With DFT (PBEsol), we obtain for Na₂LaInSe₄ (P2/m) a harmonic average of the effective mass of holes over crystal directions of 0.319 m_e, a modulus of rigidity (Hill average) of 21.07 GPa, a VRH Young's modulus of 53.39 GPa, a Poisson's ratio (Voigt–Reuss–Hill average) of 0.267 and a longitudinal wave velocity of the polycrystalline aggregate of 3.663 km/s.
With DFT (PBEsol), we obtain for Ag₃HfF₇ (Cm) a ΔEf of -2.18 eV per atom.
Calculations on CS2 (Pbcn) with DD-PBE0 yield a calculated VBM–CBM gap of 5.60 eV.
Calculations on CdPt₅Pd₂ (I4/mmm) with HISS yield a density of states within about 0.2 eV of the Fermi energy of 0.592 states/eV per atom.